First-principles data

compound; space group; method; K0 [GPa]
BiCuW2O8; No. 2; r²SCAN+rVV10; 94
Ag3TaTe2Se2; No. 35; r²SCAN+rVV10; 24
AcMn2O6; P-31m; DFT-r2SCAN; 149
PtGaSn; No. 216; DFT-r2SCAN; 118